With LAK ΔSCF on r²SCAN geometries, we obtain for an O atom (neighbours Zn at 1.95 Å (which has 4 O), Zn at 2.03 Å (5 O), Zn at 2.11 Å (4 O), In at 2.19 Å (5 O); 1.75 Å from the defect) at an O vacancy (charge +2; the missing O was bonded to 1 In and 2 Zn; nearest metals Zn at 2.2 Å, In at 2.2 Å, Zn at 2.2 Å, Zn at 2.5 Å and Zn at 2.8 Å) in indium zinc oxide (amorphous, 1 In per 3 Zn) (remark: not checked against measurements; a learned potential made the glass; without the cell's charged background, about 0.2 eV higher per unit of positive charge) an oxygen 1s core-level binding energy minus its mean value in the film without defects of 0.13 eV.
Calculations on an O atom (of a hydroxyl; neighbours Zn at 1.93 Å (which has 4 O), In at 2.27 Å (7 O), Zn at 2.36 Å (5 O); H at 0.986 Å; 0.99 Å from the defect) at interstitial H (charge -1; as a hydroxyl; nearest metals Zn at 2.2 Å, Zn at 2.4 Å, Zn at 2.5 Å, In at 2.7 Å and In at 2.7 Å) in indium zinc oxide (amorphous, 1 In per 2 Zn) with HSE06 ΔSCF on r²SCAN geometries (remark: a learned potential made the glass; metals trap two of the electrons, and in HSE06 such forms are almost never as stable as charge +1; includes a lasting rearrangement of the glass; without the cell's charged background, about 0.2 eV higher per unit of positive charge) yield an oxygen 1s core-level binding energy minus its mean value in the film without defects of 0.68 eV.
Calculations on an O atom (neighbours Ga at 1.86 Å (which has 4 O), Zn at 1.92 Å (4 O), In at 2.15 Å (5 O); 2.91 Å from the defect) at an O vacancy (charge 0; the missing O was bonded to 3 In; nearest metals In at 1.7 Å, In at 2.0 Å, In at 2.3 Å, Ga at 3.0 Å and Ga at 3.5 Å) in a-In–Ga–Zn–O with cation ratio In:Ga:Zn = 3:2:1 with r²SCAN ΔSCF (remark: not checked against measurements; a learned potential made the glass) yield an oxygen 1s core-level binding energy minus its mean value in the film without defects of 0.04 eV.
With HSE06 ΔSCF, we obtain for an O atom (bonded to 2 Al at 1.84 to 1.96 Å and 1 In at 2.21 Å; 2.0 Å from the defect's centre; 0.5 Å into the amorphous Al2O3 from the interface) at an O vacancy (charge 0; 0.1 Å into the amorphous Al2O3 from the interface) in a stack of non-crystalline Al$_2$O$_3$ on (001)-oriented In$_2$O$_3$ in the bixbyite structure (remark: atoms' shifts narrowly missed their lab check; one small model of the interface; includes a wider rearrangement of the stack; includes this model's interface dipole) a core-level O 1s binding-energy shift (relative to the mean line inside the bixbyite In2O3 without the defect) of 0.74 eV.
Calculations on an O atom (bonded to 1 Ga at 1.96 Å and 3 Zn at 1.98 to 2.15 Å; 2.4 Å from the defect's centre; 4.3 Å into the amorphous InGaZn4O7 from the interface) at an O vacancy (charge 0; 2.0 Å into the amorphous InGaZn4O7 from the interface) in a stack of amorphous HfO$_2$/amorphous InGaZn$_4$O$_7$ heterostructure with PBEsol ΔSCF on HSE06 geometries (remark: atoms' shifts narrowly missed their lab check; one small model of the interface; includes a wider rearrangement of the stack; atoms move off their sites) yield an O 1s CLS vs. the same atom with the defect absent of 0.21 eV, an O 1s core-level shift in the initial-state approximation, with respect to the same atom in the absence of the defect of 0.40 eV and a final-state component of the O 1s CLS vs. the same atom in the defect-free cell of -0.19 eV.
Calculations on an O atom (neighbours Zn at 1.88 Å (which has 4 O), Zn at 1.88 Å (4 O), In at 2.03 Å (5 O); 2.48 Å from the defect) at interstitial H (charge -1; as H on metal; nearest metals In at 1.8 Å, In at 2.0 Å, Zn at 2.4 Å, Zn at 2.7 Å and In at 3.2 Å) in a-In–Ga–Zn–O with cation ratio In:Ga:Zn = 2:1:2 with LAK ΔSCF on r²SCAN geometries (remark: not checked against measurements; a learned potential made the glass; usually not the lowest form at this charge; without the cell's charged background, about 0.2 eV higher per unit of positive charge) yield an oxygen 1s core-level binding energy minus its mean value in the film without defects of -0.79 eV.
Calculations on the O atom (of those within 4 Å) whose 1s level changes most at interstitial H (charge -1) in a-In–Ga–Zn–O with cation ratio In:Ga:Zn = 5:1:6 with r²SCAN ΔSCF (remark: not checked against measurements; a learned potential made the glass; without the cell's charged background, about 0.2 eV higher per unit of positive charge; some sites include a lasting rearrangement of the glass; most sites probably have a lower form) yield an average O 1s binding energy shift of 28 sites with respect to the O average in the defect-free film of -0.08 eV, a minimum ΔE$_B$(O 1s) over 28 sites, referenced to the mean for O in the defect-free film of -0.91 eV, a XPS binding-energy shift of O 1s from the oxygen average in the defect-free film (highest value among 28 sites) of 0.83 eV and an average O 1s BE shift for the 5 sites with 1 In and 3 Zn nearest neighbors (vs. the O mean in the defect-free film) of 0.01 eV.
Calculations on an O atom (bonded to 2 Ga at 1.86 to 1.91 Å, 1 Zn at 1.93 Å and 1 In at 2.27 Å; 4.5 Å from the defect's centre; 4.8 Å into the amorphous InGaZnO4 from the interface) at an O vacancy with added 2 H (charge +2; 5.1 Å into the amorphous InGaZnO4 from the interface) in a stack of amorphous HfO2 on amorphous InGaZnO4 with HSE06 ΔSCF (remark: atoms' shifts narrowly missed their lab check; one small model of the interface; includes a wider rearrangement of the stack; the passivant doesn't stay bonded at the defect) yield an O 1s CLS vs. the same atom with the defect absent of 0.73 eV.
With r²SCAN ΔSCF on HSE06 geometries, we obtain for an O atom (bonded to 2 Si at 1.61 to 1.63 Å with an angle of 158°; 2.5 Å from the defect's centre; 0.6 Å into the amorphous Si4O5N2 from the interface) at a regular Si-Si bond with added F (charge +1; 0.9 Å into the Si from the interface) in a stack of Si(001) with an overlayer of Si$_4$O$_5$N$_2$ (remark: atoms' shifts narrowly missed their lab check; one small model of the interface) an O 1s CLS vs. the same atom with the defect absent of 0.71 eV.
Calculations on a complex of substitutional In on the Ga site and substitutional Be on the Ga site in beta-gallia (C2/m, #12) (charge -1, on the Ga site with 4 O at 1.84 to 1.87 Å and the Ga site with 6 O at 1.94 to 2.07 Å, atom: O with 1 Be at 1.65 Å, 1 Ga at 1.91 Å and 1 In at 2.08 Å, 1.7 Å from the defect) with r²SCAN ΔSCF (remark: such values missed their lab check) yield a ΔE$_B$(O 1s) relative to the same site in the perfect lattice of -1.14 eV, an O 1s binding energy minus its site-averaged value in the defect-free lattice of -1.36 eV, an initial-state component of the oxygen 1s XPS chemical shift, referenced to the same crystallographic site in the defect-free host of -1.17 eV and a final-state contribution to the O 1s core-level shift relative to the same site in the perfect crystal of 0.03 eV.
With r²SCAN ΔSCF on HSE06 geometries, we obtain for an O atom (bonded to 3 Al at 1.79 to 1.80 Å; 2.0 Å from the defect's centre; 3.0 Å into the amorphous Al2O3 from the interface at the Si face (0001) of 4H-SiC) at interstitial H (charge -1; 2.9 Å into the amorphous Al2O3 from the interface at the Si face (0001) of 4H-SiC) in a stack of Al2O3 on 4H-SiC(0001) (remark: atoms' shifts narrowly missed their lab check; one small model of the interface; includes a wider rearrangement of the stack) a ΔE$_B$(O 1s) referenced to the average line position inside the a-Al$_2$O$_3$ layer without the defect of -2.36 eV.
Calculations on an O atom (bonded to 3 Al at 1.73 to 2.00 Å; 2.4 Å from the defect's centre; 2.1 Å into the amorphous Al2O3 from the interface) at Zn on Al's site (charge -1; 0.2 Å into the amorphous InGaZn4O7 from the interface) in a stack of amorphous Al2O3 on amorphous InGaZn4O7 with r²SCAN ΔSCF on HSE06 geometries (remark: atoms' shifts narrowly missed their lab check; one small model of the interface) yield a ΔE$_B$(O 1s) referenced to the average line position inside the a-Al$_2$O$_3$ layer without the defect of -1.17 eV.
Calculations on an O atom (bonded to 1 Al at 1.76 Å and 2 Zr at 2.04 to 2.24 Å; 2.0 Å from the defect's centre; 0.6 Å into the amorphous Al2O3 from the interface) at an O vacancy (charge +2; 2.0 Å into the amorphous Al2O3 from the interface) in a stack of amorphous ZrO2 on amorphous Al2O3 with PBEsol ΔSCF on HSE06 geometries (remark: atoms' shifts narrowly missed their lab check; one small model of the interface; includes a wider rearrangement of the stack; includes this model's interface dipole) yield a ΔE$_B$(O 1s) referenced to the average line position inside the a-ZrO$_2$ layer without the defect of 0.47 eV, an initial-state O 1s CLS vs. the mean line of the defect-free a-ZrO$_2$ interior of 0.00 eV and an O 1s final-state shift, referenced to the mean peak position in the interior of the pristine amorphous ZrO$_2$ of 0.47 eV.
Calculations on an O atom (neighbours Ga at 1.98 Å (which has 5 O), Ga at 1.99 Å (5 O), In at 2.08 Å (4 O)) in amorphous In-Ga oxide (In:Ga = 1:5) (defect-free, quenched sample 7) with LAK ΔSCF on r²SCAN geometries (remark: not checked against measurements; a learned potential made the glass) yield an oxygen 1s core-level binding energy minus its mean value in the film without defects of -0.84 eV.
With LAK ΔSCF on r²SCAN geometries, we obtain for an O atom (bonded to 1 Al at 1.77 Å, 1 Hf at 1.99 Å and 1 Ti at 2.04 Å; bonded to the added Al; 2.0 Å into the monoclinic HfO2(010) from the electrode's outer plane) at Al on Hf's site (3.3 Å into the monoclinic HfO2(010) from the electrode's outer plane) in a stack of TiN(001)/HfO$_2$(010)/TiN(001) heterostructure with HfO$_2$ in the monoclinic phase (remark: atoms' shifts narrowly missed their lab check; one small model of the interface; the stack has a lower, rebuilt form) an O 1s CLS vs. the same atom with the defect absent of -0.25 eV.
With HSE06 ΔSCF on r²SCAN+rVV10 geometries, we obtain for an O atom (in O2; bonded to O, and to N of the surface) of reacted O2 (split into O (on N) and O (on Si)) on a-Si$_3$N$_4$ with 4.3 F/nm² and 4.3 NH/nm² (areal coverage of 0.86 per square nanometer) (remark: not checked against measurements; one small patch, and a learned potential made the glass; the surface is metastable, as it has a lower form; other products may be lower; less sure, as electrons probably drifted into a level that the hole pulls down) an O 1s CLS relative to O coordinated to 2 H in an isolated H$_2$O molecule of -0.87 eV.
Calculations on an O atom (bonded to H and C, and to La of the surface; donating an H bond to O) of intact adsorbed MeOH on pristine (0001) facet of hexagonal-phase La$_2$O$_3$ (areal coverage of 0.83 per square nanometer) with r²SCAN ΔSCF on r²SCAN+rVV10 geometries (remark: its lab check passed, but had no case like this; the substrate's O line converged slowly; at best metastable, as a reacted form is lower; a little less sure, as it converged slowly) yield a ΔE$_B$(O 1s) relative to the substrate line of 3.92 eV and a relaxation contribution to the O 1s chemical shift with respect to the substrate peak of 1.99 eV.
Calculations on an O atom (in C7H12HfNO; bonded to H and Hf, and to Hf of the surface) of the adsorbed product of the step O-Hf(C5H5)(NMe2)2* + H2O → O-Hf(C5H5)(NMe2)(OH)* + HNMe2 (earlier: HfCp(NMe2)3 binds at O-H and loses NMe2 as HNMe2) on surface-hydroxylated m-HfO$_2$(001) (7.6 OH_br/nm²) (areal coverage of 0.95 per square nanometer) with r²SCAN ΔSCF on r²SCAN+rVV10 geometries (remark: not checked against measurements; the product may have lower forms) yield an O 1s CLS relative to O coordinated to 2 H in an isolated H$_2$O molecule of -3.07 eV, an O 1s BE shift, initial-state part (reference: O bonded to 2 H in gas-phase H$_2$O) of 0.25 eV and a screening term in ΔE$_B$(O 1s) relative to O bound to 2 H in H$_2$O(g) of -3.32 eV.
Calculations on an O atom (neighbours Zn at 1.84 Å (which has 3 O), Ga at 1.94 Å (5 O), In at 2.19 Å (6 O); 2.63 Å from the defect) at interstitial H (charge -1; as H on metal; nearest metals Zn at 1.8 Å, In at 2.0 Å, Zn at 2.0 Å, Ga at 3.1 Å and Zn at 3.6 Å) in amorphous In-Ga-Zn oxide (In:Ga:Zn = 1:3:2) with LAK ΔSCF on r²SCAN geometries (remark: not checked against measurements; a learned potential made the glass; usually not the lowest form at this charge; includes a lasting rearrangement of the glass; without the cell's charged background, about 0.2 eV higher per unit of positive charge) yield an oxygen 1s core-level binding energy minus its mean value in the film without defects of -1.02 eV.
Calculations on an O atom (bonded to 3 Al at 1.77 to 2.11 Å; 2.1 Å from the defect's centre; 3.4 Å into the amorphous Al2O3 from the electrode's outer plane) at an O vacancy (2.0 Å into the amorphous Al2O3 from the electrode's outer plane) in a stack of metal-insulator-metal stack (amorphous Al$_2$O$_3$, TaN(001) electrodes, O excess of 4.8 atoms/nm²) with LAK ΔSCF on r²SCAN geometries (remark: atoms' shifts narrowly missed their lab check; one small model of the interface; the stack has a lower, rebuilt form; includes a wider rearrangement of the stack) yield an O 1s CLS vs. the same atom with the defect absent of 0.51 eV.
Calculations on an O atom (of a hydroxyl; neighbours In at 2.09 Å (which has 7 O), In at 2.19 Å (6 O), In at 2.36 Å (6 O); H at 1.006 Å; 1.01 Å from the defect) at interstitial H (charge +1; as a hydroxyl; nearest metals In at 2.3 Å, In at 2.5 Å, In at 2.8 Å, In at 2.8 Å and In at 2.8 Å) in amorphous In-Ga oxide (In:Ga = 2:1) with r²SCAN ΔSCF (remark: a learned potential made the glass; without the cell's charged background, about 0.2 eV higher per unit of positive charge) yield an oxygen 1s core-level binding energy minus its mean value in the film without defects of 0.82 eV.
With HSE06 ΔSCF on r²SCAN+rVV10 geometries, we obtain for an O atom (bonded to 2 Si of the surface; one of 2 alike) of reacted O2 (split into 2 × O (on Si)) on (100)-oriented Si$_{0.5}$Ge$_{0.5}$ in the 2×1 dimer reconstruction with one chemisorbed Cl at every dimer atom (areal coverage of 0.82 per square nanometer) (remark: not checked against measurements; one random arrangement of the alloy; other products may be lower) an O 1s CLS relative to O coordinated to 2 H in an isolated H$_2$O molecule of -2.80 eV.
Calculations on an O atom (of a hydroxyl; neighbours Zn at 1.96 Å (which has 5 O), Ga at 2.10 Å (5 O), Zn at 2.40 Å (5 O); H at 0.973 Å; 0.97 Å from the defect) at interstitial H (charge +1; as a hydroxyl; nearest metals Zn at 2.4 Å, Ga at 2.7 Å, Zn at 2.8 Å, Ga at 2.8 Å and Zn at 2.9 Å) in underdense amorphous InGaZnO$_4$ of density 5.53 g/cm³ with HSE06 ΔSCF on r²SCAN geometries (remark: a learned potential made the glass; without the cell's charged background, about 0.2 eV higher per unit of positive charge) yield an oxygen 1s core-level binding energy minus its mean value in the film without defects of 0.90 eV.
With r²SCAN ΔSCF, we obtain for an O atom (neighbours In at 2.10 Å (which has 5 O), In at 2.14 Å (5 O), In at 2.18 Å (5 O); 2.86 Å from the defect) at an O vacancy (charge +2; the missing O was bonded to 4 In; nearest metals In at 2.2 Å, In at 2.4 Å, In at 2.7 Å, In at 2.7 Å and In at 3.3 Å) in indium gallium oxide (amorphous, 3 In per 1 Ga) (remark: not checked against measurements; a learned potential made the glass; includes a lasting rearrangement of the glass; without the cell's charged background, about 0.2 eV higher per unit of positive charge) an oxygen 1s core-level binding energy minus its mean value in the film without defects of -0.54 eV.
With RPBE ΔSCF on r²SCAN+rVV10 geometries, we obtain for an O atom (in C4CoO4; bonded to C, and to Si of the surface) of reacted Co2(CO)8 (split into 2 × C4CoO4 (on Co and Si)) on bare CoSi2(111), ending in a Si-Co-Si trilayer (coverage 0.91 per nm²) (remark: not checked against measurements; other products may be lower) a ΔE$_B$(O 1s) + Φ(adsorbate-free surface), relative to the average over 6 O bonded to C in gaseous Co$_2$(CO)$_8$ of -2.62 eV.
With HSE06 ΔSCF, we obtain for an O atom (bonded to 1 H at 0.98 Å, 1 Zn at 1.97 Å, 1 Ga at 1.98 Å and 1 In at 2.45 Å; bonded to the added H; 1.6 Å into the amorphous In3GaZn2O8 from the interface) at an In vacancy with added 2 H (charge +1; 1.5 Å into the amorphous In3GaZn2O8 from the interface) in a stack of amorphous Al$_2$O$_3$/amorphous In$_3$GaZn$_2$O$_8$ heterostructure (remark: atoms' shifts narrowly missed their lab check; one small model of the interface; includes a wider rearrangement of the stack) a ΔE$_B$(O 1s) referenced to the average line position inside the a-In$_3$GaZn$_2$O$_8$ layer without the defect of 1.85 eV.
With r²SCAN ΔSCF on HSE06 geometries, we obtain for an O atom (bonded to 3 Hf at 2.04 to 2.31 Å; 5.0 Å from the defect's centre; 4.2 Å into the amorphous HfO2 from the interface) at an O vacancy (charge 0; 0.4 Å into the amorphous HfO2 from the interface) in a stack of amorphous HfO$_2$/amorphous In$_3$GaZn$_2$O$_8$ heterostructure (remark: atoms' shifts narrowly missed their lab check; one small model of the interface) an O 1s CLS vs. the same atom with the defect absent of 0.05 eV.
Calculations on an O atom (bonded to 1 S at 1.53 Å and 1 Ga at 1.92 Å with an angle of 131°; bonded to the added S; 3.4 Å into the amorphous InGaZnO4 from the interface) at an O vacancy with added S (charge +6; 2.8 Å into the amorphous InGaZnO4 from the interface) in a stack of amorphous SiO$_2$/amorphous InGaZnO$_4$ heterostructure with PBEsol ΔSCF on HSE06 geometries (remark: atoms' shifts narrowly missed their lab check; one small model of the interface; includes a wider rearrangement of the stack; an unsure alignment; atoms move off their sites; the passivant doesn't stay bonded at the defect) yield an O 1s CLS vs. the same atom with the defect absent of 2.17 eV, an O 1s core-level shift in the initial-state approximation, with respect to the same atom in the absence of the defect of 1.74 eV and a final-state component of the O 1s CLS vs. the same atom in the defect-free cell of 0.43 eV.
Calculations on an O atom (bonded to 2 Si at 1.65 Å with an angle of 134°; 1.5 Å from the defect's centre; 0.9 Å into the amorphous SiO2 from the interface at the Si face (0001) of 4H-SiC) at an O vacancy with added H (charge 0; spin moment 1 μB; 1.6 Å into the amorphous SiO2 from the interface at the Si face (0001) of 4H-SiC) in a stack of nitrided SiO$_2$ on the (0001) and (000-1) faces of 4H-SiC with HSE06 ΔSCF (remark: atoms' shifts narrowly missed their lab check; one small model of the interface; the mean of any spin-split line; a lower structure may be missing) yield an O 1s CLS vs. the same atom with the defect absent of -0.09 eV.
With RPBE ΔSCF on r²SCAN+rVV10 geometries, we obtain for an O atom (bonded to 2 H, and to Cu of the surface) of intact adsorbed H2O on clean (100) surface of copper (areal coverage of 0.99 per square nanometer) (remark: not checked against measurements) a work-function-corrected O 1s binding energy shift vs. O with 2 bonded H neighbours in H$_2$O vapour (Φ of the adsorbate-free surface added) of -2.24 eV.
Calculations on an O atom (bonded to C and Ru) of intact adsorbed Ru(acac)3 on clean (110) surface of molybdenum (areal coverage of 0.65 per square nanometer) with RPBE ΔSCF on r²SCAN+rVV10 geometries (remark: not checked against measurements; partly dissociated, with a bond stretched by over 18%; at best metastable, as a reacted form is lower; a charge-transfer final state, so the main line may lie higher) yield a work-function-corrected O 1s binding energy shift vs. O with 2 bonded H neighbours in H$_2$O vapour (Φ of the adsorbate-free surface added) of -4.06 eV.
Calculations on an O atom (neighbours Zn at 1.99 Å (which has 4 O), In at 2.14 Å (5 O), In at 2.23 Å (6 O), In at 2.34 Å (6 O)) in amorphous In-Ga-Zn oxide (In:Ga:Zn = 4:1:1) (defect-free, quenched sample 6) with r²SCAN ΔSCF (remark: not checked against measurements; a learned potential made the glass) yield an oxygen 1s core-level binding energy minus its mean value in the film without defects of 0.03 eV.